{"compound": "hexagonal BN", "system": "interstitial H atom, spin magnetic moments of 0 and 1 μB in charge states +1 and 0, respectively", "method": "HISS", "remark": "one charge is never the lowest (negative U); such values missed their lab check", "vertical optical emission energy, conduction band to defect, charge +1 before capture [eV]": 0.62, "vertical photoionisation energy for electron release from charge state 0 [eV]": 5.66, "vertical optical emission energy, defect to valence band, charge 0 before capture [eV]": 0.60, "vertical absorption energy for exciting a valence band electron to the defect at charge +1 [eV]": 5.64}
{"compound": "rutile (TiO₂)", "system": "Cu substitutional on Ti, spin magnetic moments of 1 and 0 μB in charge states -2 and -3, respectively", "method": "HISS", "remark": "depends on the cell's size; the host also self-traps holes; such values missed their lab check", "vertical optical emission energy, defect to valence band, charge -3 before capture [eV]": 2.73}
{"compound": "monoclinic HfO₂", "space_group": "P2₁/c", "system": "complex formed by a N substitutional on O and the O vacancy, at O sites with 4 Hf neighbors (average 2.20 Å) and 4 Hf neighbors (average 2.20 Å), spin moment 1 μB in the 0 charge state and 0 μB in the -1 charge state, with the 0 charge state in a metastable structure", "method": "DFT-HSE06", "remark": "such energies were too low in their lab check", "vertical optical emission energy, conduction band to defect, charge 0 before capture [eV]": 0.79, "vertical photoionisation energy for electron release from charge state -1 [eV]": 2.71}
{"compound": "zinc-blende CdTe", "space_group": "F-43m", "system": "Re on Cd's site, net spin 4 μB at charge +1 and 5 μB at charge 0, in a metastable form at charge +1", "method": "DFT-r2SCAN", "remark": "such energies were too low in their lab check", "vertical optical emission energy, conduction band to defect, charge +1 before capture [eV]": 0.35, "vertical photoionisation energy for electron release from charge state 0 [eV]": 0.89, "vertical optical emission energy, defect to valence band, charge 0 before capture [eV]": 0.28, "vertical absorption energy for exciting a valence band electron to the defect at charge +1 [eV]": 0.82}
{"compound": "alpha-quartz SiO2", "space_group": "P3221", "system": "S on O's site next to Zr on Si's site, net spin 0 μB at charge +2 and 1 μB at charge +1, in a metastable form at charge +2", "method": "DFT-r2SCAN", "remark": "it has rearranged away from the named sites; such energies were too low in their lab check", "vertical optical emission energy, conduction band to defect, charge +2 before capture [eV]": 3.24, "vertical absorption energy for exciting a valence band electron to the defect at charge +2 [eV]": 3.37}
{"compound": "InGaZnO₄", "space_group": "P2/m", "system": "complex formed by a Mg substitutional on Zn and an interstitial F atom, cation-ordered structure, total magnetic moment 1 μB for q = 0 and 0 μB for q = -1", "method": "HISS", "remark": "the same atoms are lower as another defect; such values missed their lab check", "vertical optical emission energy, conduction band to defect, charge 0 before capture [eV]": 0.66, "vertical photoionisation energy for electron release from charge state -1 [eV]": 3.99, "vertical absorption energy for exciting a valence band electron to the defect at charge 0 [eV]": 3.38}
{"compound": "β-Ga₂O₃", "space_group": "C2/m", "system": "As substitutional on Ga, on Ga bonded to 4 O at 1.84 Å on average, magnetization 0 μB per cell at charge +2 and 1 μB per cell at charge +1", "method": "DFT-HSE06", "remark": "one charge is never the lowest (negative U); the host also self-traps holes; such energies were too low in their lab check", "vertical optical emission energy, defect to valence band, charge +1 before capture [eV]": 1.47}
{"compound": "θ-Al₂O₃", "space_group": "C2/m", "system": "N substitutional on O, on O bonded to 3 Al at 1.79 Å on average, magnetization 0 μB per cell at charge +1 and 1 μB per cell at charge 0", "method": "DFT-HSE06", "remark": "a lower electronic state was found; such energies were too low in their lab check", "vertical optical emission energy, conduction band to defect, charge +1 before capture [eV]": 0.73, "vertical absorption energy for exciting a valence band electron to the defect at charge +1 [eV]": 5.85}
{"compound": "AlN", "system": "complex formed by a Zn substitutional on Al and the Al vacancy, spin magnetic moments of 2 and 3 μB in charge states 0 and -1, respectively", "method": "HISS", "remark": "the spin is unsure; may be a broken-symmetry spin state; such values missed their lab check", "vertical optical emission energy, conduction band to defect, charge 0 before capture [eV]": 3.79, "vertical photoionisation energy for electron release from charge state -1 [eV]": 5.29, "vertical optical emission energy, defect to valence band, charge -1 before capture [eV]": 1.33, "vertical absorption energy for exciting a valence band electron to the defect at charge 0 [eV]": 2.83}
{"compound": "GaN", "system": "complex formed by an Al substitutional on Ga and the Ga vacancy, spin magnetic moments of 1 and 0 μB in charge states -2 and -3, respectively", "method": "HISS", "remark": "such values missed their lab check", "vertical optical emission energy, conduction band to defect, charge -2 before capture [eV]": 0.68, "vertical photoionisation energy for electron release from charge state -3 [eV]": 2.12, "vertical optical emission energy, defect to valence band, charge -3 before capture [eV]": 1.94, "vertical absorption energy for exciting a valence band electron to the defect at charge -2 [eV]": 3.38}
{"compound": "HfZrO₄", "space_group": "Pc", "system": "interstitial N atom, M_tot = 1 μ_B at q = +4, M_tot = 0 μ_B at q = +3, metastable state at q = +3", "method": "DFT-r2SCAN", "remark": "one charge is never the lowest (negative U); one charge would lose its carrier to a band; such energies were too low in their lab check", "vertical optical emission energy, conduction band to defect, charge +4 before capture [eV]": 2.83}
{"compound": "Si", "system": "complex formed by substitutional N and an interstitial Ni atom, spin magnetic moments of 1 and 0 μB in charge states 0 and -1, respectively", "method": "DD-r2SCAN", "remark": "such values missed their lab check", "vertical optical emission energy, conduction band to defect, charge 0 before capture [eV]": 0.53, "vertical photoionisation energy for electron release from charge state -1 [eV]": 0.79, "vertical optical emission energy, defect to valence band, charge -1 before capture [eV]": 0.36, "vertical absorption energy for exciting a valence band electron to the defect at charge 0 [eV]": 0.62}